Simulation summary

Formula, Symmetry, Case, Theory, Remark, Surface energy [J/m2], lab value
Y2MgTe4, Fd-3m, "(100) surface, another cut", DFT-r2SCAN, may be polar, 0.52, -
(2-1-14) ReHgCl6 surface, "P-31c, trigonal", -, r²SCAN+rVV10, -, 0.25, -
Ni2FeGa, Fm-3m, (331) surface, DFT-r2SCAN, -, 1.89, -
(10-11) MnAs2O6 surface, "P-31m, trigonal", -, DFT-r2SCAN, -, 0.95, -
(10-11) Ti4SiN3 surface, "P63/mmc, hexagonal", -, DFT-r2SCAN, -, 1.93, -
(0001) 4H-Ge surface, "P63/mmc, hexagonal", -, DFT-r2SCAN, -, 1.35, Ge (Fd-3m): surface energy 1.06 J/m² ({111} implied)
(116) HfTe surface, "I41md, tetragonal", -, DFT-r2SCAN, -, 1.07, -
(102) FeB-type MnB surface, -, -, DFT-r2SCAN, -, 2.91, -
(110) TiCaSrO4 surface, "P4/nmm, tetragonal", -, r²SCAN+rVV10, -, 1.17, -
(001) NbTiMgTlNaTe5 surface, "Pm, monoclinic", -, DFT-r2SCAN, -, 0.19, -
TaFe2C, I4/mmm, (110) surface, DFT-r2SCAN, -, 2.28, -
Zr3NbFe8, P-4m2, (103) surface, r²SCAN+rVV10, -, 2.74, -
(10-11) SrGe4 surface, "R-3m, rhombohedral", -, DFT-r2SCAN, -, 0.69, -
(31-2) V3Ti2N5 surface, "C2/m, monoclinic", -, DFT-r2SCAN, -, 1.52, -
(001) MoMn2F7 surface, "P21, monoclinic", -, r²SCAN+U, -, 0.41, -
MnGa, Pmma, (100) surface, DFT-r2SCAN, -, 1.07, -
(311) MnMo surface, "Fd-3m, cubic", -, DFT-r2SCAN, -, 2.42, -
(100) ordered Mg0.75Zn0.25O surface, "I4/mmm, tetragonal", -, DFT-r2SCAN, -, 1.02, -
(001) Mo5B3 surface, "I4/mcm, tetragonal", -, DFT-r2SCAN, -, 3.03, -
(101) NiCoB surface, "Fmmm, orthorhombic", -, DFT-r2SCAN, -, 2.65, -
(100) Zn2PtSc surface, "Fm-3m, cubic", -, DFT-r2SCAN, -, 1.53, -
(11-20) CoMn6Nb4Si surface, "P-3m1, trigonal", spin polarisation off, DFT-PBEsol, -, 3.20, -
(001) Al3Ni4Mn2 surface, "I4/mmm, tetragonal", -, DFT-r2SCAN, -, 1.57, -
(0001) ordered Mg0.5Zn0.5Mn surface, "P3m1, trigonal", -, DFT-r2SCAN, -, 1.17, -